Simulation summary

SrWO₄ (P4/nbm, #125)
functional: r2SCAN meta-GGA
energy offset between the first and second valence bands: 0.00 eV

YScRuIn (P4mm)
functional: r2SCAN meta-GGA
maximum ρλ over the transport axes: 21.1 ×10⁻¹⁶ Ω m²

LaFePdSi₂ (I-4m2, #119)
functional: r2SCAN meta-GGA
EFG Vzz (La): -3.28 ×10²¹ V/m²
La quadrupolar asymmetry parameter ηQ: 0.12
magnitude of the La quadrupole coupling constant: 16.4 MHz
frequency of the uppermost La NQR line: 3.50 MHz
EFG Vzz (Fe): -3.09 ×10²¹ V/m²
Fe quadrupolar asymmetry parameter ηQ: 0.35

CsPtSn₂ (Cmcm, #63)
functional: r2SCAN meta-GGA
L* value: 72
a*: 2
color parameter b*: 12
chroma C*: 12